Computed values

Task: estimate the DFT-r2SCAN result for cubic CaF2 (space group No. 225) (fluorite-type structure, in tension along [110], other stresses relaxed) (remark: past the first instability in r2SCAN).
Answer: interatomic distance of the most elongated Ca-F neighbor pair at 12.5% strain in tension 2.527 Å, interatomic distance of the most elongated Ca-F neighbor pair at 15% strain in tension 2.568 Å, interatomic distance of the most elongated Ca-F neighbor pair at 17.5% strain in tension 2.610 Å, interatomic distance of the most elongated Ca-F neighbor pair at 20% strain in tension 2.652 Å, interatomic distance of the most elongated Ca-F neighbor pair at 22.5% strain in tension 2.696 Å and interatomic distance of the most elongated Ca-F neighbor pair at 25% strain in tension 2.741 Å